NaCl-type YP, S on the P site, substituted fraction x = 1/16
functional: LAK
density of electronic states g(E) within roughly 0.4 eV on either side of the Fermi level: 0.106 states/eV per atom

hexagonal Hf₃ZrNb₂N₆ in #187, neutral missing Hf atom (site 1 of 2), 48-atom simulation cell
functional: DFT (r2SCAN)
density of electronic states g(E) within roughly 0.4 eV on either side of the Fermi level: 0.268 states/eV per atom

monoclinic Y₂ScAlN₄ in #12, Zr on the Y site, substituted fraction x = 1/8
functional: DFT (r2SCAN)
energy of substitution: -0.5 eV

monoclinic BaWO₄ in #15, Ge on the O site, substituted fraction x = 1/16
functional: hybrid DFT (HSE06)
unit cell dimension c: 13.66 Å
mean dopant–nearest-neighbour distance: 2.054 Å
change in average atomic volume: 6.297 %

rhombohedral Al₆C₃N₂ in #166, B on the C site (4-fold site), substituted fraction x = 1/12
functional: PBEsol+D3(BJ)
remark: doubtful: it includes the strain energy of another functional's geometry
energy of substitution: 2.2 eV

hexagonal Sc₂InSe in #194, Cd on the In site, substituted fraction x = 1/8
functional: r2SCAN+rVV10
density of electronic states g(E) within roughly 0.4 eV on either side of the Fermi level: 0.568 states/eV per atom

monoclinic Al₄Se₃S₂ in #12
functional: DFT (r2SCAN)
density of electronic states g(E) within roughly 0.4 eV on either side of the Fermi level: 0.209 states/eV per atom

orthorhombic Pd₃Cu₁₃ in #38, neutral Pd antisite on the Cu site (site 6 of 7), 32-atom host supercell, Pd-rich regime
functional: DFT (PBEsol)
E_form: -0.1 eV

Al2BAs3 in Imm2, (010) surface, 11.4 Å film
functional: DFT (r2SCAN)
CBM depth below vacuum: 4.0 eV

EuBrI in Pnma
functional: DFT (r2SCAN)
highest spin moment of any atom: 6.967 μ_B

tetragonal Mg₂CuAlSe₄ in #121, Zn on the Mg site, substituted fraction x = 1/8
functional: hybrid DFT (HSE06)
theoretical largest spacing between adjacent energy levels near the Fermi level: 2.670 eV
theoretical energy gap between occupied and unoccupied states: 2.670 eV

tetragonal CaPdPtGe₂ in #129
functional: DFT (r2SCAN)
a: 4.350 Å
unit cell dimension c: 9.944 Å
calculated density: 8.594 g/cm³
average nearest-neighbor distance: 2.642 Å
smallest interatomic separation: 2.455 Å